DFT results

Calculations on Ba2LuTaO6 (barium lutetium tantalate) (No. 225) with PET-OMAD-S (machine-learned potential) yield a volume of 15 Å³/atom.
With GFN1-xTB (tight binding), we obtain for AlB3P2As2 (No. 156) (-1% biaxial strain parallel to (0001)) a volume of 14 Å³/atom.